DFT results

Ir3Te4Se2 (space group C2/m, No. 12) was studied in r2SCAN, where its average volume per atom equals 23.1 Å^3/atom.

Within r2SCAN, TiAg4 (space group I4/m) is found to have a single-crystal elastic constant C11 of 155 GPa, a single-crystal elastic constant C12 of 79.2 GPa, a single-crystal elastic constant C13 of 97.3 GPa, a single-crystal elastic constant C33 of 137 GPa, a single-crystal elastic constant C44 of 65.0 GPa and a single-crystal elastic constant C66 of 50.4 GPa.